Simulation summary

* Ag7PS6 (P213), (100) surface, ending in AgS (out of Ag2S) over Ag (out of Ag2S), Ag, Ag, 4 S, Ag, S, Ag, Ag, 2 P, Ag, Ag, S, Ag, 4 S, Ag, Ag, Ag2S and Ag2S, from the bulk band edges: hybrid DFT (HSE06) VBM depth below vacuum 6.19 eV
* Mg(OH)F (Pnma), (100) surface, ending in F over Mg, from the bulk band edges: hybrid DFT (HSE06) VBM depth below vacuum 8.39 eV
* SnMg2SiAs4 (I-4), (110) surface, As-terminated, with MgSn beneath, from the bulk band edges: hybrid DFT (HSE06) VBM depth below vacuum 5.52 eV
* cesium thallium bromide Cs2TlBr5 (Pnma), (101) surface, terminated by 2 Br, with Cs, TlBr (out of CsTlBr), Cs (out of CsTlBr), Br and 2 Br beneath, from the bulk band edges: hybrid DFT (HSE06) VBM depth below vacuum 6.13 eV
* cesium cadmium gold sulfide CsCdAuS2 (Cmme), (111) surface, terminated by a half-occupied layer of Cs, with a half-occupied layer of Au, a half-occupied layer of Cs and Cd beneath, from the bulk band edges: hybrid DFT (HSE06) VBM depth below vacuum 4.75 eV
* V2Sr3H2O5 (Immm), (103) surface, H-terminated, with O, Sr and VO beneath, from the bulk band edges: hybrid DFT (HSE06) VBM depth below vacuum 4.29 eV
* Mg3TeSe2 (Cc), (33-1) surface, Mg-terminated, with Mg2TeSe2 beneath, from the bulk band edges: hybrid DFT (HSE06) VBM depth below vacuum 6.46 eV
* Gd2(C3H2O6)3·6H2O (R32), (0001) surface, terminated by 3 H, with 3 H and 3 O beneath, from the bulk band edges: hybrid DFT (HSE06) VBM depth below vacuum 7.41 eV
* spinel CdDy2S4, (100) surface, terminated by a half-occupied layer of Cd, with Dy2S4 beneath, from the bulk band edges: r²SCAN+rVV10 (remark: 4f levels left out) VBM depth below vacuum 6.09 eV
* Bi5Ga3Cl12 (R-3c), (10-14) surface, ending in Cl over Ga, Cl, Cl, BiCl, Cl, Cl and Bi, from the bulk band edges: hybrid DFT (HSE06) VBM depth below vacuum 7.44 eV
* Ba2DyNbO6 (Fm-3m), (111) surface, ending in half a plane of Dy over BaO3, from the bulk band edges: hybrid DFT (HSE06) (remark: 4f levels left out) VBM depth below vacuum 3.77 eV
* stannite CdCu2GeTe4, (001) surface, terminated by a half-occupied layer of Cu, with 2 Te beneath, from the bulk band edges: hybrid DFT (HSE06) VBM depth below vacuum 4.92 eV